tetragonal SnGeSe4 (I-4), Fe_Sn, 1 of 5 replaced by MS2 → total spin magnetic moment of the cell 4 Bohr magnetons, maximum local spin moment 3.040 Bohr magnetons
trigonal Mg4Sn3SiN8 (P3m1) by MACE-MPA-0 (machine-learned potential) → bulk elastic modulus 126 GPa
monoclinic SnGeO4 (P2_1/c), (010) face, 5.0 Å thick film by PBE0@PBE → calculated energy gap 3.43 eV
HfZrC2 (R-3m), neutral Zr-on-Hf antisite, 28-atom cell by DFT (PBEsol) (remark: doubtful) → average DOS within approximately ±0.4 eV of the Fermi level 0.142 states/eV per atom
GaP, (110) face, 9.7 Å thick film by HSE06 hybrid DFT → calculated minimum direct energy gap 2.411 eV [experiment: bulk GaP (F-43m): smallest direct gap 2.8 eV]
rhombohedral InGaPSb (R3m), Zn_In, 1 of 7 replaced by DFT (PBE) → unit-cell parameter a 4.225 Å, c-axis lattice parameter 21.46 Å, avg. dopant–NN distance (4 neighbors) 2.541 Å, atomic volume change ΔΩ/Ω_0 -2.651 %
rhombohedral In2CS (R3m), (11-20) face, 3.8 Å thick film by DFT-LDA → calculated energy gap 1.12 eV
hexagonal TiO (P-62m), (10-10) face, 7.1 Å thick film by PBE+rVV10L+U (remark: doubtful: it includes the strain energy of another functional's geometry) → surface energy 2.10 J/m²
LaIr2Si2 (I4/mmm), (100) surface, 8.3 Å film by r2SCAN meta-GGA (remark: doubtful: it includes the strain energy of another functional's geometry) → surface energy 1.69 J/m²
trigonal Ta3VZr4C4N4 (P3m1) by DFT (PBEsol) → average DOS within approximately ±0.4 eV of the Fermi level 0.632 states/eV per atom, spin polarisation near the Fermi level 1.47 %, ΔH_mix relative to TaZrCN (P3m1) and VZrCN (P3m1) 5.572 meV/atom
hexagonal WN (P6_3mc), (10-10) face, 5.1 Å thick film by r2SCAN meta-GGA → average DOS within approximately ±0.4 eV of the Fermi level 0.750 states/eV per atom
monoclinic TiMo5 (P2/m), (100) face, 8.2 Å thick film by PET-OMat-S (machine-learned potential) → surface energy 3.09 J/m²